We ran r2SCAN with HSE06 band edges on an As dopant on a Cd site in zinc-blende cadmium sulphide (best-case growth conditions for incorporation, μ_As = 0 eV and μ_Cd = -1.28 eV with the elemental standard states as zero) (remark: an unsure finite-size correction; not checked against measurements) and found that its defect formation energy of the +3 charge state for E_F at the valence band edge is -0.51 eV.
When COS on unpassivated, bare Co(0001) (undissociated, 1.19 molecules/nm²) is calculated with r2SCAN+rVV10 (remark: at best metastable, as a reacted form is lower in r2SCAN+rVV10), the shortest interfacial S-Co bond, adsorbate S to substrate Co is 2.36 Å, the largest change in d(S–C) from the free to the adsorbed molecule is 0.026 Å and the largest change in d(C–O) from the free to the adsorbed molecule is -0.004 Å.
When a H dopant on an O site in cassiterite (stannic oxide) (q = +1) is calculated with r2SCAN + T-matrix (remark: not checked against measurements; the defect's scattering is probably a little low; a weak resonance can come from the cell's size; rough, as a distortion around the defect is nearly unstable), the ν_res for phonon scattering is 2.0 THz.
When a substitutional B dopant neighboring a single vacancy in diamond (carbon) (charge 0, spin 1/2, about Cs symmetry, nucleus: C with 3 C at 1.49 to 1.51 Å, with the most spin, mean of 2 alike) is calculated with DD-PBE0 on HSE06 geometries (remark: may be spin-contaminated), the A_iso(¹³C) is 175 MHz, the b(¹³C) (where A∥ = a + 2b) is 51.6 MHz and the Voronoi spin population of the atom is 0.485 electrons.
When gaseous [SnCl2]2 is calculated with PBE0-D3(BJ), the shortest Sn–Cl bond distance between the central atom and a ligand is 2.373 Å, the d_max(Sn-Cl), center to ligand is 2.635 Å, the intrinsic atomic orbital partial charge on the central tin is 0.74 e, the Bader partial charge on the Sn centre is 1.24 e and the distance between the two central atoms is 3.669 Å.
When the reaction HfCp2Me2 → Hf(C5H5)2Me* + Me* (HfCp2Me2 = bis(cyclopentadienyl)dimethylhafnium) on bare tungsten(110) (supercell area of 1.13 nm²) is calculated with rev-vdW-DF2//r2SCAN+rVV10 (remark: not checked against measurements), the ΔE_rxn (separated reactants → adsorbed products) is -2.73 eV.
When cerium-doped ZrO2 in the polar Pca2_1 phase, Ce on 12.5% of cation sites (zero stress, one Zr28Ce4O64 special quasirandom structure (SQS)) is calculated with LDA, the average clamped static dielectric constant is 27.8, the static dielectric constant for E ∥ a (long axis), clamped cell is 23.3, the static dielectric constant along b at fixed strain is 28.8 and the static dielectric tensor component ε_33 at fixed strain, with 3 along the polar axis c is 31.3.
We ran r2SCAN+rVV10 on NF3 adsorbed on amorphous Al2O3 with 7.2 OH per nm² (coverage 0.90 per nm², intact) (remark: one small patch, and a learned potential made the glass; the surface is metastable, as it has a lower form) and found that its shortest interfacial N-Al bond, adsorbate N to substrate Al is 2.42 Å and its largest change in d(F–N) from the free to the adsorbed molecule is -0.019 Å.
We ran PBEsol on r2SCAN+rVV10 geometries on a freestanding (001)-oriented tetragonal Hf0.5Zr0.5O2 (P42/nmc) thin film with a thickness of 2 cation layers (indexed with a = 3.6 Å, b = 3.6 Å, c = 5.2 Å, alternating Hf/Zr planes, unpassivated, symmetry imposed) (remark: not checked against measurements) and found that its total energy of the corresponding bulk phase relative to the bulk m-phase (P21/c) is 106.7 meV per cation.
When zinc blende Al0.75Sc0.25N with O on 12.5% of the anion sites and compensating vacancies on 4.17% of the cation sites (stress-free, one quasi-random Al34Sc12N42O6 cell) is calculated with r2SCAN (remark: the same calculation in HSE06 missed its lab check), the theoretical E_g (counting any defect levels) is 2.30 eV.
We ran B2GP-PLYP-D3(BJ)//ωB97X-D3(BJ) on the gas-phase dissociative ionization e⁻ + WCp(CO) → WCp⁺ + CO + 2 e⁻ (remark: not checked against measurements; a ground state's spin is unsure) and found that its thermodynamic energy threshold E_thr at 0 K is 8.58 eV.
We ran rev-vdW-DF2 on CH3CCHCCH2 on (010)-oriented ScSi with a mixed Sc/Si terminating layer (crystal axes chosen so that c < a < b) (remark: this method missed its lab check) and found that its ΔE_f [CH4(g)/H2(g) reference] is 4.78 eV.
We ran HISS on a Si dangling bond (backed by three Si, a model of the Pb1 centre) near the interface of SiO2/Si(001) interface (model 3) (at a depth of 1.1 Å in the Si from interface 1) (remark: one site in one model; one charge is only metastable; the same calculation in HSE06 failed its lab check) and found that its 0/-1 CTL with respect to the VBM of Si is 1.42 eV.
We ran scalar-relativistic r2SCAN on the potassium–lutetium neutral-atom pair in isolation (lowest-energy spin-unrestricted solution found) and found that its net number of unpaired electrons at 0.3 Å is 2, its net number of unpaired electrons at 0.35 Å is 2, its net number of unpaired electrons at 0.4 Å is 2, its net number of unpaired electrons at 0.45 Å is 0.00, its net number of unpaired electrons at 0.5 Å is 0.00 and its net number of unpaired electrons at 0.6 Å is 0.00.
We ran transition-state theory on rev-vdW-DF2//r2SCAN+rVV10 on the reaction CH3O3S* + H2 → MeSO3H + H* at a full inhibitor layer of methanesulfonic acid (bound by MeSO3H → CH3SO3* + ½ H2; 5.4 per nm²) on bare copper(111) (at a gas pressure of 10 Pa, in a 1.48 nm² simulation cell) (remark: r2SCAN+rVV10 missed its lab check on layers' densities and losses; the loss may only thin the layer) and found that its log10 of the net rate per site in s⁻¹ at 150 °C, for this reaction in the absence of competing ones is -5.5, its log10 of the net rate per site in s⁻¹ at 250 °C, for this reaction in the absence of competing ones is -4.0, its log10 of the net rate per site in s⁻¹ at 350 °C, for this reaction in the absence of competing ones is -3.0 and its log10 of the net rate per site in s⁻¹ at 450 °C, for this reaction in the absence of competing ones is -2.3.
When the reaction C2H3O2* + H2 → AcOH + H* at a full inhibitor layer of acetic acid (bound by AcOH + OH* → C2H3O2* + H2O; 5.7 per nm²) on wurtzite CoO(0001) with 5.7 bridging OH per nm² (a model of cobalt's native oxide) (1.40 nm² cell, gas at 10 Pa) is calculated with transition-state theory on rev-vdW-DF2//r2SCAN+rVV10 (remark: r2SCAN+rVV10 missed its lab check on layers' densities and losses; this method nearly closes the oxide's gap), the Arrhenius activation energy of the gaseous product's desorption step, 250 °C is 0.92 eV and the log10 k in s⁻¹ for the product desorption step at 250 °C is 8.6.
We ran r2SCAN on Sb substituting Si at the Σ3 (111)[1-10] symmetric tilt GB in Fm3̄m fluorite NiSi2 (solute concentration at the boundary of 1 atom/0.88 nm²) (remark: not checked against measurements) and found that its Rice-Wang change in cleavage work per impurity atom (negative when embrittling), impurity at its minimum-energy site on either cleaved surface is -0.63 eV, its change in work of separation per unit area (solute at its most stable site on either fracture surface) is -0.11 J m⁻² and its segregation energy at the free surface for the solute in its preferred site on either fracture surface, zero at a substitutional site in bulk NiSi2 (negative = segregates) is -2.53 eV.
When a free-standing [100] nanowire (d = 0.96 nm) of cobalt aluminide [Pm-3m] (18 atoms/cell, cell formula Al9Co9) is calculated with PBEsol (remark: this method missed its lab check on elements' work functions), the Φ is 4.38 eV.
We ran optB88-vdW//rev-vdW-DF2 on SiF3N(CH3)2(ads) → N(CH3)2(ads) + SiF3(ads) on Mo3Si(110) with Si termination (remark: not checked against measurements) and found that its ΔE_rxn (species adsorbed separately) is -0.42 eV.
We ran r2SCAN on an ordered alloy with Si on 1 of 8 Al sites in AlN [P63mc] (wurtzite structure, neutral Al7SiN8 cell of symmetry P3m1, in tension along [0001], other stresses relaxed) (remark: run without spin, though a magnetic state lies lower at the highest stress) and found that its d(Al–N) of the most stretched bond at tensile strain ε = 0% is 1.907 Å, its d(Al–N) of the most stretched bond at tensile strain ε = 1% is 1.917 Å, its d(Al–N) of the most stretched bond at tensile strain ε = 2.5% is 1.935 Å, its d(Al–N) of the most stretched bond at tensile strain ε = 5% is 1.970 Å, its d(Al–N) of the most stretched bond at tensile strain ε = 7.5% is 2.016 Å and its d(Al–N) of the most stretched bond at tensile strain ε = 10% is 2.080 Å.
When the reaction In(hfac)2* + Hhfac(g) → In(hfac)3* + H* (on O) at a top In atom (originally bonded to 5 O) on bare bixbyite In2O3(111) (1.78 nm² cell) is calculated with RPBE//r2SCAN+rVV10 (remark: not checked against measurements; a state may be metastable; crowded by its periodic images), the ΔE_uptake of the ligand is 0.24 eV.
We ran r2SCAN+rVV10 on a 6-atom Ir cluster on TiN(111), with a full layer of O in the places of the next N, and H on one O in three (lowest-energy 3D or upright configuration) (remark: an idealized termination) and found that its min. d(Ir–Ir), intracluster is 2.30 Å, its nearest-neighbour distance to surface O is 2.03 Å, its Bader charge transfer from the cluster to the support (positive when the cluster loses electrons) is 0.42 e, its Hirshfeld net spin population N↑ − N↓ of the cluster is 0.9 μB and its E_adh (vs. isolated cluster at its as-adsorbed geometry, positive if bound) is 4.32 eV.
We ran LAK on r2SCAN geometries on an O vacancy (charge +1; the missing O was bonded to 3 Ga; nearest metals Ga at 1.8 Å, Ga at 2.0 Å, Ga at 2.2 Å, In at 3.3 Å and Ga at 3.4 Å) in amorphous In-Ga mixed oxide with a molar In-to-Ga ratio of 1:2 (remark: not checked against measurements; a learned potential made the glass; this form is never the stable one in HSE06) and found that its overall ESR hyperfine broadening from In, Ga and H nuclei (standard deviation σ) is 74.5 mT, its standard deviation σ of the entire In, Ga and H hyperfine pattern in ESR after removing the nucleus with the largest contribution is 35.0 mT and its unpaired-spin participation ratio relative to the cell size (about 180 atoms) is 0.042.
When (cyclopentadienyl)tris(dimethylamido)hafnium adsorbed on a full inhibitor layer of pivalic acid (bound by tBuCOOH + OH* → C5H9O2* + H2O; 3.3 per nm²) on non-crystalline HfO2 with 6.7 surface OH groups per square nanometer (supercell area of 1.19 nm²) is calculated with HSE06-D3(BJ)//r2SCAN+rVV10 (remark: not checked against measurements; one patch of a glass that a learned potential made), the adsorption energy of the intact molecule, negative when bound is -0.69 eV.